formula; case; method; remark; result
A-lanthanum sesquioxide; nickel-for-lanthanum substitution, charge 0, spin 3/2, about C3v symmetry, nucleus: O with 1 Ni at 1.86 Å and 3 La at 2.53 to 2.59 Å, 1.86 Å from the atom with the most spin, mean of 3 alike; r2SCAN on HSE06 geometries; -; "electric quadrupole interaction constant eQV_zz/h of O-17 -3.60 MHz; Voronoi atomic spin population ρ 0.263 electrons"
vacant Si site near the boundary between Si4O5N2 and a Si(001) substrate; at a depth of 3.4 Å in the Si from interface 1; TASK; "one site in one model; a nearby site is lower; a lower state of another sort isn't counted; the same calculation in HSE06 missed its lab check"; Et − Ev (-1/-2), Si 0.99 eV
an O vacancy with added H near the interface of SiO2 on the polar faces of Al0.25Ga0.75N; 1.0 Å into the amorphous SiO2 from interface 1, the metal face, (0001), of Al0.25Ga0.75N against SiO2; HSE06; one site in one model; "integrated spin density in charge state 0 1 μB; d_min of the H atom (bond to Al, q = 0) 1.574 Å; intrinsic atomic orbital (IAO) partial charge of H in charge state 0 -0.20 e; peak single-atom spin from Hirshfeld population analysis, on Si, in the 0 charge state 0.63 μB"
zinc-doped 4H-SiC (P6_3mc) containing 1.3×10²¹ cm⁻³ of substitutional Zn_Si (2.78% of that sublattice); periodic neutral impurity centers of 3m symmetry, hexagonal site with a first shell of 4 C, pristine r2SCAN lattice vectors, non-SOC calculation; HSE06 on r2SCAN geometries; "not checked against measurements; another form is close in energy, and other methods may prefer it"; "total moment μ_tot per dopant 2 μB; site-projected magnetic moment of Zn 0.17 μB; spin moment on the atoms adjacent to Zn 0.73 μB"
diamond(111) bearing one H atom on each of its top C atoms; etch step (*C)3CH + NF2(g) → (*C)3C• + NHF2(g) (NF2• taking H), periodic slab with a lateral area of 0.88 nm²; HSE06-D3(BJ)//r2SCAN+rVV10; its k-points omit Γ, so the gap may be too wide; lowest unoccupied orbital energy ε_LUMO of the slab relative to E_vac (post-step, any volatile product removed) -1.51 eV
amorphous In-Ga-Zn oxide (In:Ga:Zn = 1:4:1); "O atom (bonded to 3 Ga; 3.65 Å from the defect) at an O vacancy holding two H (charge +2; as one H on metal and a hydroxyl; the missing O was bonded to 1 In, 1 Ga and 1 Zn; nearest metals Ga at 2.1 Å, Zn at 2.2 Å, In at 2.7 Å, Ga at 2.8 Å and Zn at 3.1 Å)"; r²SCAN; "such values missed their lab check; a learned potential made the glass"; "C_Q (e²qQ/h) of ¹⁷O 4.60 MHz; ηQ 0.70"
TS of the protolysis WO2(CH3O)Cl(g) + CH3OH(g) → WO2(CH3O)2(g) + HCl(g); on the singlet surface; ωB97X-D3(BJ); -; "imaginary frequency magnitude 589 1/cm; overall charge on the first reactant's atoms by Hirshfeld (stockholder) partitioning -0.11 e"
O interstitial near the amorphous SiO2/amorphous InGaZnO4 interface; 5.1 Å into amorphous InGaZnO4 from interface 1, bonded to 1 O at charge +2 and to 1 Ga + 1 In + 1 Zn at charge 0; HSE06; "one site in one model; the glass itself may hold the carrier; includes a wider rearrangement of the stack; the defect moves or rebonds away from this site; not converged with the cell's size; its depth differs with its charge; this method missed its lab check"; "ε(+2/0) − E_VBM, a-InGaZnO4 1.67 eV; separation between the amorphous InGaZnO4 conduction-band edge and the +2/0 trap level, EC − Et 0.95 eV; ε(+2/0) − E_VBM, a-SiO2 2.04 eV; separation between the amorphous SiO2 conduction-band edge and the +2/0 trap level, EC − Et 5.43 eV"